DFT results

r²SCAN run on O'3-sodium nickel oxide finished: calculated E_g^dir = 0.63 eV
r2SCAN+U+rVV10 run on BrClMn in Pmn2_1, no. 31 finished: ΔH_f = -1.41 eV/atom
r²SCAN run on BIr3Lu in P-6m2, no. 187 finished: theoretical density = 17.33 g/cm^3, energy above the lowest-energy combination of other phases = 113 meV atom⁻¹, cohesive energy = 7.03 eV/atom, density of states at the Fermi energy = 0.76 per eV per atom
r2SCAN+U run on potassium hexafluoronickelate(III) (K3NiF6) in C2/m, no. 12 finished: ΔH_f = -2.62 eV/atom
r2SCAN+U run on MnZrCl6 in R-3 finished: theoretical density = 3.00 g/cm^3, energy above the lowest-energy combination of other phases = 26 meV atom⁻¹
HSE run on CuKO2Tl2 in Pnnm, no. 58 finished: calculated bandgap = 0.96 eV
HSE run on K2O3Pb2 in I2_13, no. 199 finished: ΔH_f = -1.23 eV/atom
r2SCAN+rVV10 run on rubidium arsenide (Rb3As) in Fm-3m, no. 225 finished: V/N = 36.5 A^3/atom
r²SCAN run on Rh2CrGe in I4/mmm finished: site magnetic moment (max.) = 2.85 μB, μ_0M_s = 0.00 T, magnitude of the spin polarization at the Fermi level = 0.0 %, ferromagnetic stabilization energy relative to the lowest competing magnetic order = -193 meV per magnetic atom
r²SCAN run on Ca2IrN2 in I4/mmm finished: site magnetic moment (max.) = 0.17 μB, magnitude of the spin polarization at the Fermi level = 1 %
r²SCAN run on Zr2Pt2BeSi in Pmc21 finished: shear modulus of elasticity = 100 GPa, modulus of elasticity in tension = 254 GPa
GGA-PBE run on sodium tantalum chloride (NaTaCl6) in R-3, no. 148 finished: theoretical density = 2.96 g/cm^3, energy above the lowest-energy combination of other phases = 17 meV atom⁻¹, cohesive energy = 3.74 eV/atom
r2SCAN+U run on BaNiO3Rb in C2/m, no. 12 finished: site magnetic moment (max.) = 1.80 μB, μ_0M_s = 0.00 T, ferromagnetic stabilization energy relative to the lowest competing magnetic order = -222 meV per magnetic atom
HSE run on K4RhO5 in I4 finished: calculated bandgap = 2.19 eV
an optimally tuned hybrid (PBE-based, with a spin-orbit correction) run on BaBr4Ra in P4/mmm, no. 123 finished: calculated E_g^dir − E_g (optimally tuned hybrid) = 0.02 eV
r²SCAN run on CsF7Ti2 in P4/mmm, no. 123 finished: ΔH_f = -3.51 eV/atom